DFT results

| crystal | space group | method | volume [Å³ per atom] |
|---|---|---|---|
| tetragonal Al2CoPt | P4/mmm | SevenNet-0 (machine-learned potential) | 13 |